Within r2SCAN, Ba2RhPtIn4 (space group Amm2, No. 38) (remark: metallic, and in good metals electrons carry most of the heat) is found to have a K/G of 1.95, a speed of sound (longitudinal) of 3.18 km/s, a transverse elastic wave velocity v_t of 1.75 km/s, a mean sound speed of 1.95 km/s, a Θ_D of 195 K and a minimum lattice thermal conductivity of 0.42 W m-1 K-1.

Within r²SCAN+rVV10, C24H36N2O6S2 (space group P-1, No. 2) is found to have a m_h* (∥ a) of 6.0 m_0.

Within r2SCAN, Sr2Pd5Pt5 (space group Pmmm) is found to have a compression modulus of 150 GPa.

Ca2Ni3IrSn4 (space group P-4m2, No. 115) was studied in r2SCAN, where its Fermi-level density of states g(E_F) in the presence of SOC equals 0.45 per eV per atom.

Within r²SCAN+U shifted to the HSE06 gap, Na4Mn2(P2O7)F6 (space group P2/c, No. 13) is found to have a refractive index along the b axis at 589 nm of 1.55, a refractive index at 589 nm in a direction 61° from the a axis of 1.55 and a refractive index at 589 nm at 21° to the c axis of 1.63.

CdAlSbS (space group R3m, No. 160) was studied in r²SCAN+rVV10, where its ∂E_g/∂p equals 24.6 meV/GPa, its calculated dE_g/d ln V equals -1.42 eV, its calculated dE_g^dir/d ln V equals -1.42 eV and its modulus of hydrostatic compression equals 57.5 GPa.

Within r²SCAN+rVV10, RbScInTe3 (space group P21/m, No. 11) is found to have a calculated E_g^SOC of 0.00 eV.

Within r2SCAN, BiMg2InO6 (space group R3, No. 146) is found to have a CBM effective mass of 0.37 m_0.

Within r2SCAN, Zr4TiIn3 (space group I4/mmm, No. 139) is found to have a formation energy from the elements of -0.34 eV atom⁻¹.

HfAu4Zn5 (space group P4/mmm, No. 123) was studied in r2SCAN, where its Fermi-level density of states g(E_F) in the presence of SOC equals 0.35 per eV per atom.

Within r²SCAN+rVV10, Rb3BiBr6 (space group Pnma, No. 62) is found to have a per-atom electron population of the occupied Rb(4p) states of 6.0, a normalized first moment of the occupied Rb 4p projected density of states about the VBM of -9.46 eV, a per-atom electron population of the occupied Bi(6s) states of 2.0, a normalized first moment of the occupied Bi 6s projected density of states about the VBM of -9.22 eV, a per-atom electron population of the occupied Bi(6p) states of 2.0 and a per-atom electron population of the occupied Br(4p) states of 5.6.

Within r2SCAN, Sc4Zr2In3N3 (space group C2/c) is found to have a mean net atomic charge of Sc from Bader analysis of 1.57 e, a mean net atomic charge of Zr from Bader analysis of 1.50 e, a mean net atomic charge of In from Bader analysis of -1.08 e and a mean net atomic charge of N from Bader analysis of -2.02 e.

TlVW2O8 (space group P-3m1, No. 164) was studied in r²SCAN+U, where its principal EFG component V_zz at the Tl site equals -8.85 ×10²¹ V/m², its EFG asymmetry parameter η at the Tl site equals 0.00, its principal EFG component V_zz at the V site equals 7.93 ×10²¹ V/m², its EFG asymmetry parameter η at the V site equals 0.07, its absolute value of eQV_zz/h at the vanadium nucleus equals 9.98 MHz and its highest-frequency V NQR line equals 2.14 MHz.

AgPuO(PO4) (space group C2/c, No. 15) was studied in r2SCAN, where its hole mass parallel to the c-axis equals 1.9 m_0.

La2SbN (space group P4/nmm, No. 129) was studied in r²SCAN+rVV10, where its calculated E_g^SOC equals 0.00 eV.

Within r²SCAN shifted to the HSE06 gap, LaAlTeO6 (space group P-31c, No. 163) is found to have a direct absorption edge (α = 1 μm⁻¹) of 6.01 eV, a calculated blueshift of the absorption onset from the bandgap of 0.38 eV, a direct absorption edge (α = 10 μm⁻¹) of 6.26 eV, a direct absorption coefficient at 589 nm of 0.00 per μm and a theoretical maximum power conversion efficiency of a 0.5 μm thick solar cell from direct absorption of 0.0 %.

Within HSE06, Zn2(HPO3)2·5H2O (space group P-1) is found to have a calculated E_gap of 7.07 eV.

Within r2SCAN, HoPtAl (space group Pnma, No. 62) is found to have a volume-normalised absorption cross-section of a small spherical particle in water over 400–700 nm of 19 μm²/μm³ and a volume-normalised absorption cross-section of a small spherical particle in water over 700–1350 nm of 5.0 μm²/μm³.

C6H4CuN6O4 (space group C2/m, No. 12) was studied in HSE06, where its calculated smallest direct gap equals 3.72 eV.

Within r2SCAN, Sr2Ni3IrSn4 (space group P-4m2, No. 115) is found to have a Sr 4d partial density of states at the Fermi level per eV per Sr atom of 0.38, a Ni 3d partial density of states at the Fermi level per eV per Ni atom of 0.46, an Ir 5d partial density of states at the Fermi level per eV per Ir atom of 0.49, a Sn 5s partial density of states at the Fermi level per eV per Sn atom of 0.031 and a Sn 5p partial density of states at the Fermi level per eV per Sn atom of 0.37.

Sr2Cu2FeAlO7 (space group Ima2, No. 46) was studied in r²SCAN+U, where its nearest-neighbour bond length d(Al–O) equals 1.82 Å, its nearest-neighbour bond length d(Fe–O) equals 1.88 Å, its nearest-neighbour bond length d(Cu–O) equals 1.95 Å and its nearest-neighbour bond length d(Sr–O) equals 2.46 Å.

Within r²SCAN+rVV10, C10H12N4O2SZn (space group P-1) is found to have an absolute value of eQV_zz/h at the sulfur nucleus of 32.1 MHz and a highest-frequency S NQR line of 16.1 MHz.

Li2CaGeCl6 (space group C2/c, No. 15) was studied in r²SCAN+rVV10, where its average Bader volume of Li equals 3.7 Å^3, its average Bader volume of Ca equals 13.1 Å^3, its average Bader volume of Ge equals 17.3 Å^3 and its average Bader volume of Cl equals 34.0 Å^3.

Within r2SCAN, Cu2Cr3TaS8 (space group R-3m, No. 166) is found to have a magnitude of the Cr spin magnetic moment with spin-orbit coupling of 2.74 Bohr magnetons.

Within r²SCAN+rVV10, C18H15Cl3PSb (space group P-1) is found to have a nearest-neighbour bond length d(C–H) of 1.08 Å, a NN C–C separation of 1.39 Å, a nearest-neighbour bond length d(C–P) of 1.80 Å, a nearest-neighbour bond length d(Sb–Cl) of 2.39 Å and a nearest-neighbour bond length d(H–Cl) of 2.61 Å.

Within r²SCAN+U, KMnH2BP2O9 (space group P21/c, No. 14) is found to have an E_above_hull of 0.0 meV/atom and a mass density of 2.79 g/cm³.

Within r2SCAN, CaCl2-type platinum dioxide is found to have a splitting of the top two valence bands of 0.00 eV.

Within r2SCAN, Zr3As2P (space group P-3m1) is found to have a real part of the dielectric function at 633 nm of 2.0 and an imaginary part of the dielectric constant at a wavelength of 633 nm of 10.

Li2NpO4 (space group Imma, No. 74) was studied in r²SCAN shifted to the HSE06 gap, where its refractive index for 589 nm light polarised parallel to the a-axis equals 1.81, its refractive index along the b axis at 589 nm equals 2.13 and its refractive index n in the crystallographic c direction at λ = 589 nm equals 2.08.

Ba3Au4Al4 (space group I-43m, No. 217) was studied in r2SCAN, where its L* equals 77, its CIELAB a* equals -1, its b* value equals 3 and its CIELAB chroma equals 3.

Within r²SCAN+U, CsPuVI6 (space group P312, No. 149) is found to have a plutonium site moment of 4.94 Bohr magnetons, a vanadium site moment of 2.72 Bohr magnetons and an iodine site moment of -0.03 Bohr magnetons.

La2GeI2 (space group R-3m, No. 166) was studied in r²SCAN+rVV10 shifted to the HSE06 gap, where its calculated blueshift of the absorption onset from the bandgap equals 0.06 eV, its direct absorption edge (α = 10 μm⁻¹) equals 0.80 eV, its direct absorption coefficient at 589 nm equals 20 per μm and its theoretical maximum power conversion efficiency of a 0.5 μm thick solar cell from direct absorption equals 22.1 %.